First-principles data

At the r²SCAN+rVV10 level, the band of the rock of CH3 bonded to Si (mixed with the antisymmetric Si-C stretch of CH3 bonded to Si; the 3rd highest in wavenumber of 3 such; 2 modes per cell) at the reacting site before the step O-SiMe3* + AlMe3 → O-AlMe2* + SiMe4 (earlier: SiMe3(NMe2) binds at O-H and loses NMe2 as HNMe2) on α-cristobalite SiO2(101) with 4.9 single silanols per nm² (1.6 nm² cell) (remark: such values missed their lab check in r2SCAN+rVV10; less sure, as it couples to atoms that were held) shows a harmonic wavenumber of the band's lowest mode of 665 cm-1 and a harmonic wavenumber of the band's highest mode of 694 cm-1.